Simulation summary

| Formula | Symmetry | Theory | Result |
|---|---|---|---|
| RbNbTeO₆ | Imma | r2SCAN+rVV10 | volumetric mass density 4.93 g cm⁻³; signed distance to the hull of all other phases (positive above) -104 meV atom⁻¹; crystal binding energy relative to isolated atoms 5.13 eV/atom |
| FeCrS₃ | R3c | DFT (r2SCAN) | maximum local magnetic moment 3.52 μ_B; magnetic polarization J 0.00 T; lowest energy among non-FM spin configurations, referenced to FM -132 meV per magnetic atom |
| Y₂MgZn₃ | R-3m | DFT (r2SCAN) | volumetric mass density 5.42 g cm⁻³; crystal binding energy relative to isolated atoms 2.70 eV/atom; density of states at the Fermi level 0.604 per eV per atom |
| NaCu₂SiO₄ | I-42m | DFT (r2SCAN) | net magnetic moment μ 0.12 μB/atom |